DFT results

Crystal; Space group; Case; Theory; Remark; Result
quartz (silicon dioxide); #154; vacancy-phosphorus pair (Vac_Si–P_Si), spin magnetic moments of 0 and 1 μB in charge states -1 and -2, respectively; r2SCAN; "a lower electronic state was found; one charge is never the lowest (negative U); from an extrapolated curve; such values missed their lab check"; relaxation energy in charge state -2, from the equilibrium geometry of charge state -1 3.94 eV
β-silicon nitride; -; hydrogen-silicon pair (H_i–Si_N), N sublattice position coordinated by 3 Si atoms, mean separation 1.73 Å, total spin magnetization 0 μB (charge state +2), 1 μB (charge state +1), metastable state of the +1 defect; HSE06; "one charge is never the lowest (negative U); the pair isn't bound at some charges; such values missed their lab check"; "relaxation energy in charge state +2, from the equilibrium geometry of charge state +1 1.46 eV; electron–phonon coupling strength (Huang–Rhys factor) in charge state +2, from the geometry of charge state +1 20; effective mode energy in charge state +2, one-dimensional +2/+1 configuration coordinate 68 meV; relaxation energy in charge state +1, from the equilibrium geometry of charge state +2 1.01 eV; electron–phonon coupling strength (Huang–Rhys factor) in charge state +1, from the geometry of charge state +2 22; effective mode energy in charge state +1, one-dimensional +2/+1 configuration coordinate 39 meV"
diamond (carbon); -; magnesium–vacancy pair (Vac_C–Mg_C), M_tot = 0 μ_B at q = 0, M_tot = 1 μ_B at q = -1, metastable state at q = -1; DD-r2SCAN; "may be a broken-symmetry spin state; such values missed their lab check"; "relaxation energy in charge state 0, from the equilibrium geometry of charge state -1 0.17 eV; electron–phonon coupling strength (Huang–Rhys factor) in charge state 0, from the geometry of charge state -1 2.2; effective mode energy in charge state 0, one-dimensional 0/-1 configuration coordinate 77 meV; relaxation energy in charge state -1, from the equilibrium geometry of charge state 0 0.17 eV; electron–phonon coupling strength (Huang–Rhys factor) in charge state -1, from the geometry of charge state 0 2.1; effective mode energy in charge state -1, one-dimensional 0/-1 configuration coordinate 79 meV"
m-zirconium dioxide; -; lead substitutional on zirconium, spin magnetic moments of 1 and 0 μB in charge states -1 and -2, respectively; HISS; "one charge is never the lowest (negative U); such values missed their lab check"; "relaxation energy in charge state -1, from the equilibrium geometry of charge state -2 1.11 eV; electron–phonon coupling strength (Huang–Rhys factor) in charge state -1, from the geometry of charge state -2 20; effective mode energy in charge state -1, one-dimensional -1/-2 configuration coordinate 51 meV; relaxation energy in charge state -2, from the equilibrium geometry of charge state -1 1.15 eV; electron–phonon coupling strength (Huang–Rhys factor) in charge state -2, from the geometry of charge state -1 21; effective mode energy in charge state -2, one-dimensional -1/-2 configuration coordinate 49 meV"
wurtzite AlN; P63mc; Ca on Al's site next to a vacancy of N, net spin 0 μB at charge +2 and 1 μB at charge +1; DD-r2SCAN; such values missed their lab check; "relaxation energy in charge state +2, from the equilibrium geometry of charge state +1 1.16 eV; electron–phonon coupling strength (Huang–Rhys factor) in charge state +2, from the geometry of charge state +1 30; effective mode energy in charge state +2, one-dimensional +2/+1 configuration coordinate 34 meV; relaxation energy in charge state +1, from the equilibrium geometry of charge state +2 1.25 eV; electron–phonon coupling strength (Huang–Rhys factor) in charge state +1, from the geometry of charge state +2 29; effective mode energy in charge state +1, one-dimensional +2/+1 configuration coordinate 38 meV"
alpha-Al2O3; R-3c; interstitial Al, net spin 1 μB at charge 0 and 0 μB at charge -1, in a metastable form at charge 0; r2SCAN; such values missed their lab check; "relaxation energy in charge state 0, from the equilibrium geometry of charge state -1 1.30 eV; electron–phonon coupling strength (Huang–Rhys factor) in charge state 0, from the geometry of charge state -1 21; effective mode energy in charge state 0, one-dimensional 0/-1 configuration coordinate 51 meV; relaxation energy in charge state -1, from the equilibrium geometry of charge state 0 1.42 eV; electron–phonon coupling strength (Huang–Rhys factor) in charge state -1, from the geometry of charge state 0 22; effective mode energy in charge state -1, one-dimensional 0/-1 configuration coordinate 56 meV"
bixbyite indium(III) oxide; #206; fluorine interstitial defect, spin magnetic moments of 1 and 0 μB in charge states 0 and -1, respectively; DD-r2SCAN; "from an extrapolated curve; such values missed their lab check"; relaxation energy in charge state 0, from the equilibrium geometry of charge state -1 1.34 eV
molybdenite (molybdenum disulphide); #194; chlorine substitutional on sulfur, spin magnetic moments of 0 and 1 μB in charge states +1 and 0, respectively; HISS; such values missed their lab check; "relaxation energy in charge state +1, from the equilibrium geometry of charge state 0 0.33 eV; electron–phonon coupling strength (Huang–Rhys factor) in charge state +1, from the geometry of charge state 0 10; effective mode energy in charge state +1, one-dimensional +1/0 configuration coordinate 32 meV; relaxation energy in charge state 0, from the equilibrium geometry of charge state +1 0.13 eV; electron–phonon coupling strength (Huang–Rhys factor) in charge state 0, from the geometry of charge state +1 6.5; effective mode energy in charge state 0, one-dimensional +1/0 configuration coordinate 19 meV"
antiferrodistortive STO; -; rhodium substitutional on titanium, spin magnetic moments of 3 and 2 μB in charge states +2 and +1, respectively; HSE06; "depends on the cell's size; may include a distortion of the host itself; such values missed their lab check"; "relaxation energy in charge state +2, from the equilibrium geometry of charge state +1 0.75 eV; electron–phonon coupling strength (Huang–Rhys factor) in charge state +2, from the geometry of charge state +1 17; effective mode energy in charge state +2, one-dimensional +2/+1 configuration coordinate 33 meV; relaxation energy in charge state +1, from the equilibrium geometry of charge state +2 0.83 eV; electron–phonon coupling strength (Huang–Rhys factor) in charge state +1, from the geometry of charge state +2 16; effective mode energy in charge state +1, one-dimensional +2/+1 configuration coordinate 40 meV"
m-hafnia; -; indium-fluorine pair (In_Hf–F_O), O site type: 3 × Hf at mean 2.08 Å, spin polarization 1 μB at q = +1 and 0 μB at q = 0; HSE06; "from an extrapolated curve; such values missed their lab check"; "relaxation energy in charge state +1, from the equilibrium geometry of charge state 0 1.05 eV; electron–phonon coupling strength (Huang–Rhys factor) in charge state +1, from the geometry of charge state 0 33"
wurtzite gallium(III) nitride; #186; hydrogen-fluorine pair (H_i–F_N), spin magnetic moments of 0 and 1 μB in charge states +3 and +2, respectively; HISS; "one charge is never the lowest (negative U); the pair isn't bound at some charges; from an extrapolated curve; such values missed their lab check"; relaxation energy in charge state +2, from the equilibrium geometry of charge state +3 0.97 eV
4H-silicon carbide; -; complex formed by a vanadium substitutional on silicon and a chlorine substitutional on carbon, on h-site C and h-site Si, spin moment 2 μB for charge 0 and 3 μB for charge -1, metastable state at charge 0; HSE06; "the spin is unsure; depends on the cell's size; such values missed their lab check"; "relaxation energy in charge state 0, from the equilibrium geometry of charge state -1 0.48 eV; electron–phonon coupling strength (Huang–Rhys factor) in charge state 0, from the geometry of charge state -1 8.2; effective mode energy in charge state 0, one-dimensional 0/-1 configuration coordinate 52 meV; relaxation energy in charge state -1, from the equilibrium geometry of charge state 0 0.32 eV; electron–phonon coupling strength (Huang–Rhys factor) in charge state -1, from the geometry of charge state 0 5.2; effective mode energy in charge state -1, one-dimensional 0/-1 configuration coordinate 53 meV"